| Formula | Symmetry | System | Functional | Largest spin moment on one atom [μB] |
|---|---|---|---|---|
| Mn3BaO4 | Cmmm, no. 65 | - | HSE06 | 4.297 |
| CuAg2F4 | Cmce, no. 64 | +0.5% isotropic strain within the (001) plane | RS-DDH | 0.785 |
| KOsF6 | R-3 | - | vdW-DF-cx | 2.012 |
| CoRu2Si | F-43m, no. 216 | fixed Fe2CoSi cell | PBEsol | 1.057 |